{"compound": "Si in place of one Ti atom 2.2 Å below the Ti(0001) surface", "method": "rev-vdW-DF2", "remark": "magnetic, but relaxed without spin", "perpendicular height of silicon measured from the outermost atoms of the clean surface [Å]": -2.29, "off-site displacement of Si [Å]": 0.12, "shortest Si–Ti distance [Å]": 2.69, "Bader charge on Si [e]": -1.73, "largest atomic displacement in the host lattice [Å]": 0.18}
{"compound": "Si in place of one W atom 3.1 Å below the Si-terminated tetragonal WSi2(112) surface", "system": "Si shifts off the site during geometry optimization", "method": "rev-vdW-DF2", "remark": "a host atom moved far off its site", "perpendicular height of silicon measured from the outermost atoms of the clean surface [Å]": -1.65, "off-site displacement of Si [Å]": 1.48, "Si–Si separation to the closest silicon atom [Å]": 2.41, "shortest Si–W distance [Å]": 2.52, "Bader charge on Si [e]": -0.08, "largest atomic displacement in the host lattice [Å]": 1.44}
{"compound": "RuAl(110) slab with one Si atom substituted at the Al site 4.2 Å below its Al/Ru-terminated surface", "method": "rev-vdW-DF2", "perpendicular height of silicon measured from the outermost atoms of the clean surface [Å]": -4.23, "off-site displacement of Si [Å]": 0.01, "shortest Si–Ru distance [Å]": 2.52, "shortest Si–Al distance [Å]": 3.01, "Bader charge on Si [e]": 0.61, "largest atomic displacement in the host lattice [Å]": 0.07}
{"compound": "one Si atom filling a single Ir vacancy 0.3 Å beneath the Al/Ir-terminated (110) facet of IrAl", "method": "rev-vdW-DF2", "perpendicular height of silicon measured from the outermost atoms of the clean surface [Å]": -0.17, "off-site displacement of Si [Å]": 0.09, "shortest Si–Ir distance [Å]": 2.44, "shortest Si–Al distance [Å]": 2.69, "Bader charge on Si [e]": 0.33, "largest atomic displacement in the host lattice [Å]": 0.57}
{"compound": "Al-terminated θ-CuAl2(001) surface with one Al atom at 2.3 Å depth replaced by Si", "method": "rev-vdW-DF2", "perpendicular height of silicon measured from the outermost atoms of the clean surface [Å]": -2.26, "off-site displacement of Si [Å]": 0.05, "shortest Si–Cu distance [Å]": 2.53, "shortest Si–Al distance [Å]": 2.61, "Bader charge on Si [e]": -0.66, "largest atomic displacement in the host lattice [Å]": 0.13}
{"compound": "Si_Ni antisite 4.0 Å below the Ni/Si-terminated NiSi(111) surface", "system": "crystal axes b, a, c in order of increasing length", "method": "rev-vdW-DF2", "perpendicular height of silicon measured from the outermost atoms of the clean surface [Å]": -3.95, "off-site displacement of Si [Å]": 0.08, "Si–Si separation to the closest silicon atom [Å]": 2.41, "shortest Si–Ni distance [Å]": 2.53, "Bader charge on Si [e]": 0.12, "largest atomic displacement in the host lattice [Å]": 0.21}
{"compound": "atomic Si on the Al/Rh-terminated RhAl(110) surface", "system": "1.3 Si atoms/nm², most stable site", "method": "rev-vdW-DF2", "perpendicular height of silicon measured from the outermost atoms of the clean surface [Å]": 1.68, "shortest Si–Rh distance [Å]": 2.31, "shortest Si–Al distance [Å]": 2.81, "Bader charge on Si [e]": 0.47}